compound & symmetry & system & functional & result \\
\hline
Ti2N2S & Cmc21 & - & r²SCAN & calculated minimum vertical band gap 1.620 eV \\
Fe2PtPdNi8 & P4/mmm & neutral Pd vacancy, 48-atom cell, from the pure elements & r²SCAN & defect formation energy 1.14 eV \\